Q: What does LAK give for a neutral Br-site vacancy (VBr) (site 2 of 3) in MgGe₂Br₆ (space group #164) (36-atom supercell)?
A: The net spin magnetization integrated over the cell is 1 Bohr magnetons and the largest on-site spin moment is 0.152 Bohr magnetons.